We ran r²SCAN on orthorhombic CeCu4Al (space group Cmmm, No. 65) and found that its DOS at the Fermi level is 0.67 per eV per atom.
When trigonal KCrVCl6 (space group P-31c, No. 163) is calculated with HSE06, the computed smallest valence-to-conduction band separation at the same k-point is 1.99 eV.
We ran r²SCAN on rhombohedral AgAu4Zn2Al (space group R-3m, No. 166) (remark: metallic, and in good metals electrons carry most of the heat) and found that its B/G is 7.14, its longitudinal wave speed cL is 3.35 km/s, its transverse acoustic velocity is 1.15 km/s, its average sound velocity is 1.31 km/s, its Debye temperature is 154 K and its theoretical minimum κL is 0.49 W/m-K.
We ran r²SCAN+rVV10 on triclinic C7H5Cl5OTi (space group P-1, No. 2) and found that its electron band mass is 9.60 mₑ.